Computed values

MnZr3(P2O7)4 (space group P1), element: Mn; r2SCAN meta-GGA; electric field gradient Vzz at the Mn site -2.99 10²¹ V/m²; field-gradient asymmetry (Vxx − Vyy)/Vzz at the Mn nucleus 0.19; CQ(⁵⁵Mn) 23.84 MHz; highest ⁵⁵Mn NQR frequency 7.10 MHz